Task: estimate the rev-vdW-DF2 result for Al(CH3)3 coadsorbed with a pre-existing Cp adlayer (3.7 per nm²) on Al/Ni-terminated NiAl(110) (A = 1.64 nm²) (remark: it may split as it lands).
Answer: Al-C bond length within the adsorbate 1.98 Å

Q: What does r2SCAN+rVV10//rev-vdW-DF2 give for Ru(acac)2(CO)2 adsorbed on Ru(0001) precovered with 5.7 NH per nm² (1.59 nm² cell, acac: acetylacetonate) (remark: the same calculation in rev-vdW-DF2 missed its lab check on clean surfaces)?
A: The adsorption energy (negative if bound) is -2.83 eV and the change in adsorption energy from the clean surface (positive if weaker) is 0.87 eV.

Task: estimate the HSE06 + one-dimensional multiphonon theory result for a N-on-Si antisite (NSi) in beta-Si3N4 (#176) (net magnetization 1 μB (q = -2), 0 μB (q = -3)) (remark: the carrier changes its orbital on the way; from an extrapolated curve; other routes probably dominate; depends on where the coupling is taken; such values missed their lab check badly, and real capture can be far faster).
Answer: direct multiphonon capture cross-section at 300 K (hole capture at charge -3) 4e-16 cm², direct multiphonon capture cross-section at 150 K (hole capture at charge -3) 4.8e-16 cm², direct multiphonon capture cross-section at 450 K (hole capture at charge -3) 6.5e-16 cm², direct multiphonon capture coefficient at 300 K (hole capture at charge -3) 4.7e-09 cm³/s and activation energy of the capture cross-section near 300 K (hole capture at charge -3) 0.01 eV

Q: What does r2SCAN+rVV10 give for Ta(NMe2)5 adsorbed on TiN(111), with a full layer of O in the places of the next N (0.68 intact molecules per nm²) (remark: partly dissociated, with a bond stretched by over 18%; an idealized termination; a bond of the surface opens)?
A: The shortest bond from adsorbate N to surface Ti is 2.03 Å, the largest change in Ta-N bond length on adsorption is 0.377 Å, the largest change in C-N bond length on adsorption is 0.039 Å and the largest change in C-H bond length on adsorption is -0.011 Å.